CuAg5Zn2 [Amm2, #38] by r2SCAN → imaginary part of the interband dielectric function at 3 eV 4.1, imaginary part of the interband dielectric function at 5 eV 4.0
MgZr5Al3 [P6_3/mcm, #193] by r2SCAN → imaginary part of the interband dielectric function at 0.5 eV 28, imaginary part of the interband dielectric function at 0.75 eV 31, imaginary part of the interband dielectric function at 1 eV 28, imaginary part of the interband dielectric function at 1.25 eV 28, imaginary part of the interband dielectric function at 1.5 eV 20, imaginary part of the interband dielectric function at 2 eV 22
LaRh2As [Cmcm, #63] by r2SCAN → imaginary part of the interband dielectric function at 3 eV 16, imaginary part of the interband dielectric function at 5 eV 8.3
ZrTaAl2 [Pnma, #62] by r2SCAN → imaginary part of the interband dielectric function at 3 eV 17, imaginary part of the interband dielectric function at 5 eV 11
BaZn2GaAl [I-4m2, #119] by r2SCAN → imaginary part of the interband dielectric function at 0.5 eV 28, imaginary part of the interband dielectric function at 0.75 eV 18, imaginary part of the interband dielectric function at 1 eV 19, imaginary part of the interband dielectric function at 1.25 eV 26, imaginary part of the interband dielectric function at 1.5 eV 23, imaginary part of the interband dielectric function at 2 eV 19
LuNi2O4 [Fd-3m] by r2SCAN+U → imaginary part of the interband dielectric function at 0.5 eV 14, imaginary part of the interband dielectric function at 0.75 eV 7.5, imaginary part of the interband dielectric function at 1 eV 3.2, imaginary part of the interband dielectric function at 1.25 eV 0.04, imaginary part of the interband dielectric function at 1.5 eV 0.17, imaginary part of the interband dielectric function at 2 eV 6.3
W3BC [Cmcm, #63] by r2SCAN → imaginary part of the interband dielectric function at 0.5 eV 74, imaginary part of the interband dielectric function at 0.75 eV 59, imaginary part of the interband dielectric function at 1 eV 46, imaginary part of the interband dielectric function at 1.25 eV 41, imaginary part of the interband dielectric function at 1.5 eV 37, imaginary part of the interband dielectric function at 2 eV 24
Pd4Te3Se2 [C2/m, #12] by r2SCAN → imaginary part of the interband dielectric function at 3 eV 6.9, imaginary part of the interband dielectric function at 5 eV 5.6
TaCo3B2 [P6/mmm] by r2SCAN → imaginary part of the interband dielectric function at 3 eV 15, imaginary part of the interband dielectric function at 5 eV 7.2
Sc3ZrRh4 [R-3m, #166] by r2SCAN → imaginary part of the interband dielectric function at 0.5 eV 56, imaginary part of the interband dielectric function at 0.75 eV 31, imaginary part of the interband dielectric function at 1 eV 25, imaginary part of the interband dielectric function at 1.25 eV 20, imaginary part of the interband dielectric function at 1.5 eV 16, imaginary part of the interband dielectric function at 2 eV 11
TaNi2Ru [P4/mmm, #123] by r2SCAN → imaginary part of the interband dielectric function at 3 eV 23, imaginary part of the interband dielectric function at 5 eV 11
HfPd2Zn [Fm-3m, #225] by r2SCAN → imaginary part of the interband dielectric function at 0.5 eV 67, imaginary part of the interband dielectric function at 0.75 eV 62, imaginary part of the interband dielectric function at 1 eV 37, imaginary part of the interband dielectric function at 1.25 eV 12, imaginary part of the interband dielectric function at 1.5 eV 6.3, imaginary part of the interband dielectric function at 2 eV 4.3
TiMn2B2 [I4/mmm] by r2SCAN → imaginary part of the interband dielectric function at 0.5 eV 50, imaginary part of the interband dielectric function at 0.75 eV 36, imaginary part of the interband dielectric function at 1 eV 46, imaginary part of the interband dielectric function at 1.25 eV 33, imaginary part of the interband dielectric function at 1.5 eV 34, imaginary part of the interband dielectric function at 2 eV 27
LaZn3Ti4O12 [Im-3, #204] by r2SCAN+U → imaginary part of the interband dielectric function at 3 eV 0.36, imaginary part of the interband dielectric function at 5 eV 6.2
α-cerium dicarbide by r2SCAN → imaginary part of the interband dielectric function at 3 eV 3.3, imaginary part of the interband dielectric function at 5 eV 2.7
YCuZn11 [C2/m, #12] by r2SCAN → imaginary part of the interband dielectric function at 3 eV 19, imaginary part of the interband dielectric function at 5 eV 5.3